a-SiO₂ (4.1 OH/nm²), reaction [C2H2N3]* + HfCl4 → Cl* + [C2H2N3]HfCl3 at a full inhibitor layer of 1,2,4-triazole (bound by triazole + OH* → C2H2N3* + H2O; 3.4 per nm²), 1.45 nm² surface unit cell by rev-vdW-DF2//r2SCAN+rVV10 (remark: not checked against measurements; an unconfirmed saddle; one patch of a glass that a learned potential made; the slab has a lower form) → transition-state energy relative to the separated reactants 0.42 eV, activation barrier from the adsorbed state 1.76 eV